Computed values

Q: What does r²SCAN give for Zr$_3$N$_2$ [R$\bar{3}$m, No. 166]?
A: The ρ$_{calc}$ is 6.883 g/cm3, the ⟨d$_{NN}$⟩ is 2.297 Å, the lattice constant a is 3.265 Å, the length of lattice vector c is 23.65 Å and the average distance from the Zr site to its first coordination shell is 2.298 Å.

Task: estimate the PBEsol+SOC result for Gd$_2$Co$_2$Si$_3$Ge$_3$ [C2, No. 5].
Answer: near-Fermi-level density of states (DOS, window half-width ≈ 0.4 eV) 0.435 states/eV per atom, largest on-site spin moment 6.692 Bohr magnetons and largest absolute orbital contribution to an atom's magnetic moment 0.080 Bohr magnetons